r²SCAN+U gives Fe9O14 (P21/c) a maximum local magnetic moment of 3.89 Bohr magnetons, a J_s of 0.00 T and a min(E_non-FM) − E_FM of -218 meV per magnetic atom. r2SCAN meta-GGA gives GdSiO3 (P21/c) a maximum local magnetic moment of 6.85 Bohr magnetons, a J_s of 0.00 T and a min(E_non-FM) − E_FM of -1 meV per magnetic atom. HSE06 hybrid DFT gives CuNi3O7 (Cm) a maximum local magnetic moment of 1.11 Bohr magnetons, a J_s of 0.00 T and a min(E_non-FM) − E_FM of -21 meV per magnetic atom. r²SCAN+U+rVV10 predicts that MnMoO4 (R-3) has a maximum local magnetic moment of 4.17 Bohr magnetons, a J_s of 0.00 T and a min(E_non-FM) − E_FM of -53 meV per magnetic atom.